First-principles data

[r2SCAN+U] buetschliite-type K2Mn(SeO3)2: rms displacement of O along c at 298 K = 0.126 angstrom, √⟨u_⊥c²⟩ of O at 298 K = 0.129 angstrom
[r2SCAN+rVV10] As2O2Cl6 [P21/c]: root-mean-square displacement of chlorine atoms along a at 298 K = 0.189 angstrom, square root of the b-axis mean-square displacement of Cl at 298 K = 0.201 angstrom, rms displacement of Cl along c at 298 K = 0.198 angstrom
[DFT-r2SCAN] CaZrV2O8 [I-4m2]: rms displacement of O along c at 298 K = 0.088 angstrom, √⟨u_⊥c²⟩ of O at 298 K = 0.100 angstrom
[r2SCAN+rVV10] MgHgSn2P4 [I-4]: rms displacement of P along c at 298 K = 0.103 angstrom, √⟨u_⊥c²⟩ of P at 298 K = 0.101 angstrom
[DFT-r2SCAN] LaNi4B [P6/mmm]: rms displacement of La along c at 298 K = 0.079 angstrom, √⟨u_⊥c²⟩ of La at 298 K = 0.081 angstrom, rms displacement of Ni along c at 298 K = 0.072 angstrom, √⟨u_⊥c²⟩ of Ni at 298 K = 0.082 angstrom, rms displacement of B along c at 298 K = 0.076 angstrom, √⟨u_⊥c²⟩ of B at 298 K = 0.076 angstrom
[DFT-r2SCAN] Ba3ZnON2 [P4/mmm]: rms displacement of N along c at 298 K = 0.113 angstrom, √⟨u_⊥c²⟩ of N at 298 K = 0.121 angstrom
[DFT-r2SCAN] LaOS [Cmce]: root-mean-square displacement of sulfur atoms along a at 298 K = 0.097 angstrom, square root of the b-axis mean-square displacement of S at 298 K = 0.100 angstrom, rms displacement of S along c at 298 K = 0.101 angstrom
[r2SCAN+U] orthorhombic perovskite sodium uranate(V): root-mean-square displacement of oxygen atoms along a at 298 K = 0.101 angstrom, square root of the b-axis mean-square displacement of O at 298 K = 0.102 angstrom, rms displacement of O along c at 298 K = 0.097 angstrom
[DFT-r2SCAN] La2Ta2O7F2 [C2/m]: root-mean-square displacement of oxygen atoms along a at 298 K = 0.091 angstrom, square root of the b-axis mean-square displacement of O at 298 K = 0.085 angstrom, rms displacement of O along c at 298 K = 0.085 angstrom, root-mean-square displacement of fluorine atoms along a at 298 K = 0.111 angstrom, square root of the b-axis mean-square displacement of F at 298 K = 0.094 angstrom, rms displacement of F along c at 298 K = 0.095 angstrom
[DFT-r2SCAN] Sm4Si2O7S3 [I41/amd]: rms displacement of S along c at 298 K = 0.096 angstrom, √⟨u_⊥c²⟩ of S at 298 K = 0.106 angstrom
[DFT-r2SCAN] BP [R-3m]: rms displacement of B along c at 298 K = 0.062 angstrom, √⟨u_⊥c²⟩ of B at 298 K = 0.061 angstrom, rms displacement of P along c at 298 K = 0.053 angstrom, √⟨u_⊥c²⟩ of P at 298 K = 0.053 angstrom
[DFT-r2SCAN] wurtzstannite copper cadmium germanium sulfide: root-mean-square displacement of germanium atoms along a at 298 K = 0.089 angstrom, square root of the b-axis mean-square displacement of Ge at 298 K = 0.088 angstrom, rms displacement of Ge along c at 298 K = 0.086 angstrom, root-mean-square displacement of sulfur atoms along a at 298 K = 0.099 angstrom, square root of the b-axis mean-square displacement of S at 298 K = 0.099 angstrom, rms displacement of S along c at 298 K = 0.095 angstrom
[DFT-r2SCAN] Na2LiGaAs2 [Cmce]: root-mean-square displacement of gallium atoms along a at 298 K = 0.094 angstrom, square root of the b-axis mean-square displacement of Ga at 298 K = 0.103 angstrom, rms displacement of Ga along c at 298 K = 0.095 angstrom, root-mean-square displacement of arsenic atoms along a at 298 K = 0.097 angstrom, square root of the b-axis mean-square displacement of As at 298 K = 0.099 angstrom, rms displacement of As along c at 298 K = 0.097 angstrom
[DFT-r2SCAN] Zr3NbC4 [R-3m]: rms displacement of Zr along c at 298 K = 0.050 angstrom, √⟨u_⊥c²⟩ of Zr at 298 K = 0.049 angstrom, rms displacement of Nb along c at 298 K = 0.051 angstrom, √⟨u_⊥c²⟩ of Nb at 298 K = 0.062 angstrom, rms displacement of C along c at 298 K = 0.060 angstrom, √⟨u_⊥c²⟩ of C at 298 K = 0.060 angstrom
[DFT-r2SCAN] Cu2IrO5 [C2/c]: root-mean-square displacement of oxygen atoms along a at 298 K = 0.085 angstrom, square root of the b-axis mean-square displacement of O at 298 K = 0.079 angstrom, rms displacement of O along c at 298 K = 0.082 angstrom
[DFT-r2SCAN] high-pressure clinoenstatite (magnesium metasilicate) [C2/c]: root-mean-square displacement of magnesium atoms along a at 298 K = 0.081 angstrom, square root of the b-axis mean-square displacement of Mg at 298 K = 0.074 angstrom, rms displacement of Mg along c at 298 K = 0.068 angstrom, root-mean-square displacement of silicon atoms along a at 298 K = 0.057 angstrom, square root of the b-axis mean-square displacement of Si at 298 K = 0.060 angstrom, rms displacement of Si along c at 298 K = 0.057 angstrom